compound & symmetry & theory & electron band mass [m₀] \\
\hline
ordered Sn0.5Si0.5O2 & No. 186 & DFT-PBEsol & 0.48 \\